DFT results

MnS (space group P63mc, hexagonal)
functional: SCAN
remark: not the ground state
magnetic moment: 2.50 μB per atom

AgPt7 (space group Fm-3m, cubic)
functional: PBEsol
formation energy: 0.00 eV per atom

TaMoCo5Rh (space group P4/mmm)
functional: MACE-MPA-0 (machine-learned potential)
bulk modulus: 244 GPa

FO4PW (space group C2/c, monoclinic), under biaxial strain of +1% in the (001) plane
functional: r²SCAN
volume: 13.4 Å³ per atom

Rh2SnU2 (space group P4/mbm, tetragonal), under biaxial strain of +4.5% in the (001) plane
functional: PBEsol
remark: doubtful: the average over energy may be far from the value at the Fermi level itself, and can even change the other way
density of states within about 0.2 eV of the Fermi level: 2.166 states/eV per atom

Ag3RhSr4 (space group R-3m, rhombohedral)
functional: r2SCAN+rVV10
volume: 27.1 Å³ per atom

HfO6SrTi2 (space group P-6m2, hexagonal)
functional: r²SCAN
remark: doubtful: the run may have ended in a false, metastable or unconverged electronic or spin state
density of states within about 0.2 eV of the Fermi level: 0.835 states/eV per atom
spin polarisation near the Fermi level: 90.56 %
largest spin moment on one atom: 0.865 μB

LaNiO2 (space group R-3m, rhombohedral)
functional: PBEsol+SOC
remark: doubtful
density of states within about 0.2 eV of the Fermi level: 1.097 states/eV per atom

V2Se (space group P4/nmm), +1.6% uniaxial strain along [001]
functional: TPSS
density of states within about 0.2 eV of the Fermi level: 0.838 states/eV per atom

H6Li2Pt (space group Fm-3m, cubic), [110] axis strained uniaxially by +2%
functional: PBEsol
volume: 8.1 Å³ per atom

Li3AcSb2 (space group P-3m1)
functional: MS0
formation energy: -0.89 eV per atom

MoNb3Ru2 (space group P4/mmm, tetragonal)
functional: PBEsol
remark: without LO-TO splitting
highest zone-center phonon: 249 cm⁻¹

BaCs2Se4Zn2 (space group C2/m, monoclinic)
functional: r²SCAN
theoretical smallest direct gap: 2.141 eV

Al3Ru2 (space group I4/mmm, tetragonal)
functional: LDA
density of states within about 0.2 eV of the Fermi level: 0.267 states/eV per atom

Hf2Ni12Si7 (space group P-3, trigonal)
functional: vdW-DF-cx
remark: doubtful: it includes the strain energy of another functional's geometry
formation energy: -0.65 eV per atom

Al7CaSr2 (space group P-4m2, tetragonal)
functional: HSE06
formation energy: -0.19 eV per atom

GaLa2Ru2Si (space group P4mm, tetragonal)
functional: r²SCAN
formation energy: -0.71 eV per atom

BiGaIr2Nb2 (space group I-42d, tetragonal)
functional: r²SCAN
elastic constant C33: 254.7 GPa
elastic constant C44: 74.17 GPa
Poisson's ratio (Hill average): 0.328
longitudinal speed of sound in a polycrystal: 4.720 km/s
transverse speed of sound in a polycrystal: 2.387 km/s
elastic Debye temperature: 295.7 K

PtSiZr (space group Pnma, orthorhombic), [100] axis strained uniaxially by +3.6%
functional: r2SCAN+SOC
energy relative to the unstrained cell: 14.14 meV/atom
uniaxial stress, positive in tension: 7.429 GPa

GeIn2S4 (space group I-4m2, tetragonal)
functional: PBEsol
formation energy: -0.39 eV per atom

CuZnO2 (space group P3m1), -2% uniaxial strain along [1-100]
functional: r²SCAN
mean transverse strain: 0.781 %

In6MoO12 (space group R-3)
functional: PBEsol+DMFT
largest lasting moment of a d shell in the paramagnet: 0.047 μB
largest instantaneous moment of a d shell: 1.545 μB

Co6Fe2Pd (space group C2/m, monoclinic)
functional: SevenNet-0 (machine-learned potential)
bulk modulus: 186 GPa

LaNaO6Pb2 (space group P4/mmm, tetragonal)
functional: r²SCAN
volume: 15.0 Å³ per atom